DFT results

[HSE06 on r2SCAN geometries] a-InGaZnO₄ (low density, 5.53 g/cc), Ga atom (neighbours O at 1.83 and 1.86 Å; H at 1.73 Å; nearest metal Zn at 3.00 Å; 1.73 Å from the defect) with the most spin in its sphere at an O vacancy holding one H (charge 0; as H on metal; the missing O was bonded to 1 Ga and 2 Zn; nearest metals Zn at 1.6 Å, Zn at 1.8 Å, Ga at 2.2 Å, Zn at 3.3 Å and Ga at 3.3 Å) (remark: a learned potential made the glass; this form is never the stable one in HSE06): net s spin on the atom (in its PAW sphere) = 0.170 electrons, net p spin on the atom (in its PAW sphere) = 0.130 electrons, net d spin on the atom (in its PAW sphere) = 0.003 electrons
[HSE06 on r2SCAN geometries] a-In–Ga–Zn–O with cation ratio In:Ga:Zn = 1:2:1, O atom (neighbours Ga at 1.83 Å (which has 4 O), Ga at 1.90 Å (3 O), In at 2.22 Å (6 O); 3.27 Å from the defect) at an O vacancy holding one H (charge 0; as H on metal; the missing O was bonded to 1 In, 1 Ga and 1 Zn; nearest metals Ga at 1.8 Å, Zn at 2.2 Å, In at 2.5 Å, Zn at 3.2 Å and Ga at 3.2 Å) (remark: a learned potential made the glass; this form is never the stable one in HSE06): net s spin on the atom (in its PAW sphere) = 0.010 electrons, net p spin on the atom (in its PAW sphere) = 0.050 electrons
[r2SCAN meta-GGA] a-In–Ga–Zn–O with cation ratio In:Ga:Zn = 1:3:6, Zn atom (neighbours O at 1.96, 2.01, 2.16 and 2.20 Å; H at 1.73 Å; nearest metal Ga at 3.09 Å; 1.73 Å from the defect) at an O vacancy with one H 2.3 Å away (charge 0; as H on metal; the missing O was bonded to 1 Ga and 2 Zn; the metals nearest to the vacant site are Ga at 1.7 Å, Zn at 1.8 Å, Zn at 2.2 Å, Zn at 2.6 Å and Ga at 3.2 Å) (remark: a learned potential made the glass; this form is never the stable one in HSE06): net s spin on the atom (in its PAW sphere) = 0.009 electrons, net p spin on the atom (in its PAW sphere) = 0.018 electrons, net d spin on the atom (in its PAW sphere) = 0.012 electrons
[HSE06 on r2SCAN geometries] amorphous Ga-Zn oxide (Ga:Zn = 2:1), H atom (neighbours Ga at 1.66 Å (which has 3 O), Ga at 1.79 Å (3 O); nearest O at 2.52 and 2.67 Å) at an O vacancy holding one H (charge 0; as H on metal; the missing O was bonded to 3 Ga; nearest metals Ga at 1.7 Å, Ga at 2.0 Å, Ga at 2.0 Å, Zn at 3.5 Å and Ga at 3.5 Å) (remark: a learned potential made the glass; this form is never the stable one in HSE06): net s spin on the atom (in its PAW sphere) = 0.033 electrons